With r²SCAN, we obtain for tetragonal LaCaN$_{3}$ (space group P4/nmm) an E$_{f}$ of -0.94 eV atom⁻¹. With GGA-PBEsol, we obtain for NdCoSi (space group P4/nmm) (remark: 4f moments left out; the magnetic order is undecided) a magnetic moment of 0.09 μ_B/atom. With r²SCAN, we obtain for the (22$\bar{4}$1) surface of hexagonal Ge$_{2}$Nb$_{9}$S$_{6}$ (space group P$\bar{6}$2m) a surface energy σ of 1.12 J m⁻². With r²SCAN, we obtain for Mo2SiSe2S4 (space group P21/c) a crystallographic density D$_{x}$ of 3.90 g cm⁻³, a formation energy ΔE$_{cp}$ relative to the most competing phases of 18 meV atom⁻¹ and an atomization energy per atom of 4.46 eV atom⁻¹. Calculations on cubic Pt$_{3}$Th (space group Pm$\bar{3}$m) with r²SCAN yield a magnetic moment of 0.00 μ_B/atom. With r²SCAN, we obtain for Cu16Ta9Nb6WO48 (space group C2) (remark: the magnetic order is undecided) a magnetic moment of 0.01 μ_B/atom. Calculations on trigonal Mg$_{3}$Se$_{2}$S (space group P$\bar{3}$m1) with r²SCAN+rVV10 yield a calculated band gap of 2.54 eV. Calculations on cubic U$_{2}$Ca$_{2}$O$_{7}$ (space group Fd$\bar{3}$m) with HSE yield a calculated band gap of 3.01 eV.